Computed values

Q: What does r2SCAN+rVV10 give for Ba4Te2I3 [P-3m1]?
A: The theoretical fundamental gap including spin–orbit effects is 0.00 eV.

Task: estimate the r²SCAN result for Ti12Zn3Sn [Pmmm].
Answer: theoretical fundamental gap including spin–orbit effects 0.00 eV

Q: What does HSE give for BaIn2SnBi2 [Pmc2_1]?
A: The theoretical fundamental gap including spin–orbit effects is 0.00 eV.

Q: What does r²SCAN give for Li3Rh2PaS6 [C2/m]?
A: The theoretical fundamental gap including spin–orbit effects is 0.00 eV.

Q: What does r²SCAN give for NpCuAs2 [P4/nmm]?
A: The theoretical fundamental gap including spin–orbit effects is 0.00 eV.

Q: What does r²SCAN give for Pd9Au2Sn [P4/mmm]?
A: The theoretical fundamental gap including spin–orbit effects is 0.00 eV.

Task: estimate the r²SCAN result for Hf2ZrN [Cmmm].
Answer: theoretical fundamental gap including spin–orbit effects 0.00 eV

Q: What does r²SCAN give for YSc2ZrSb2 [I4mm]?
A: The theoretical fundamental gap including spin–orbit effects is 0.00 eV.

Q: What does r2SCAN+U+rVV10 give for NiTeF2 [R-3m]?
A: The theoretical fundamental gap including spin–orbit effects is 0.00 eV.

Task: estimate the HSE result for Bi2GaO5 [C2/c].
Answer: theoretical fundamental gap including spin–orbit effects 0.00 eV

Task: estimate the r²SCAN result for ScMg5Au6 [Immm].
Answer: theoretical fundamental gap including spin–orbit effects 0.00 eV

Task: estimate the r²SCAN result for Mg3TiPt2 [Fd-3m].
Answer: theoretical fundamental gap including spin–orbit effects 0.00 eV

Task: estimate the r²SCAN result for CaPtAl3 [Pnma].
Answer: theoretical fundamental gap including spin–orbit effects 0.00 eV

Q: What does r²SCAN give for Nb11W [Immm]?
A: The theoretical fundamental gap including spin–orbit effects is 0.00 eV.

Q: What does r²SCAN give for Co2IrSb6 [P-31m]?
A: The theoretical fundamental gap including spin–orbit effects is 0.00 eV.

Q: What does r²SCAN give for Y4IrAg [F-43m]?
A: The theoretical fundamental gap including spin–orbit effects is 0.00 eV.